Computed values

Mo3WS8, sheet | GFN1-xTB (tight binding) (remark: doubtful: the cell and its end members may not have kept one structure) | mixing enthalpy ΔH<sub>mix</sub> with respect to MoS<sub>2</sub> and WS<sub>2</sub> in the same 2D structure: -3.990 meV per atom